Computed values

compound, space group, case, theory, remark, result
Ni2GaZn, "P63/mmc, No. 194", -, r2SCAN meta-GGA, -, atomic volume 13 Å³ per atom
NbAu4, C2/m, -, DFT (PBEsol), -, average of the 12 shortest interatomic distances from the Nb site 2.873 angstrom
TlAlPAs, "R3m, No. 160", -, PET-OMAD-S (machine-learned potential), -, G_Hill 29.42 GPa; Hill Young's modulus EH 75.97 GPa; C11 107.2 GPa; C12 41.35 GPa; C13 32.77 GPa; C33 117.3 GPa
CdRh2In, "Fm-3m, No. 225", -, MACE-MPA-0 (machine-learned potential), -, formation energy -0.3 eV atom⁻¹
CeRuAsO, "P4/nmm, No. 129", -, HSE06 hybrid DFT, doubtful, atomic volume 18 Å³ per atom
TaRh2, "Cmcm, No. 63", ε_biax = -3.6% in the (010) plane, r2SCAN meta-GGA, without LO-TO splitting, top zone-centre optical mode 251 cm⁻¹
CoCu5, "P4/mmm, No. 123", fixed CoPt5 cell, r2SCAN meta-GGA, -, calculated energy gap 0.0 eV
Sr4BrCl3I4, "P1, No. 1", -, rVV10, -, ρ 3.693 g/cm^3; average nearest-neighbor distance 3.043 angstrom; a-axis lattice constant 7.393 angstrom; b-axis lattice constant 8.357 angstrom; unit-cell parameter c 9.177 angstrom; average bond length from Br to its 3 closest atoms 3.047 angstrom
KRbAl2S4, "Pm, No. 6", -, SevenNet-0 (machine-learned potential), doubtful: the cell and its end members may not have kept one structure, mixing energy relative to RbAlS2 and KAlS2 in the Ama2 structure 1.019 meV/atom
Mg5S4Se, "I4/mmm, No. 139", -, SG4, -, formation energy -1.4 eV atom⁻¹
NbWS3Se, P3m1, -, HSE06+D3(BJ), -, lowest optical phonon frequency at Γ (imaginary shown as negative) 31.24 cm⁻¹
MAX-phase V2CGe, -, -, SG4, -, DOS near EF (about ±0.2 eV) 0.664 states/eV per atom
Cd3HgTe4, "P3m1, No. 156", -, r2SCAN meta-GGA, without LO-TO splitting, top zone-centre optical mode 154 cm⁻¹
CuAlSnSe4, "I-4, No. 82", -, HSE06 hybrid DFT, -, lowest optical phonon frequency at Γ (imaginary shown as negative) 64.81 cm⁻¹
ZnNbF6, "P312, No. 149", ε_biax = +2.4% in the (0001) plane, PET-OMAD-S (machine-learned potential), -, lowest optical phonon frequency at Γ (imaginary shown as negative) 114.2 cm⁻¹
Cd3Zn3S5Se, "P3m1, No. 156", -, r2SCAN meta-GGA, -, lowest optical phonon frequency at Γ (imaginary shown as negative) 28.51 cm⁻¹; mean phonon thermal conductivity κph at a temperature of 300 K 7.447 W/m-K; lattice contribution to the thermal conductivity normal to the c axis at 300 K 8.372 W/m-K; orientation-averaged phonon thermal conductivity at 300 K for isotopically pure material 7.714 W/m-K